Simulation summary

Ba₂Cr₃La₃O₁₅Ti₂ [Cmmm] | r²SCAN+U | electrons per atom (filled shells, Cr 3d) 4.1 | band centre from the valence band top (filled shells, Cr 3d) -2.43 eV | electrons per atom (filled shells, Ti 3d) 1.9 | band centre from the valence band top (filled shells, Ti 3d) -4.27 eV | electrons per atom (filled shells, O 2p) 5.0 | band centre from the valence band top (filled shells, O 2p) -3.27 eV
Fe5Al4Si [P4/mmm] | r²SCAN | electrons per atom (filled shells, Fe 3d) 7.0 | band centre from the Fermi level (filled shells, Fe 3d) -1.97 eV | electrons per atom (filled shells, Al 3p) 2.4 | band centre from the Fermi level (filled shells, Al 3p) -4.01 eV | electrons per atom (filled shells, Si 3p) 2.8 | band centre from the Fermi level (filled shells, Si 3p) -5.01 eV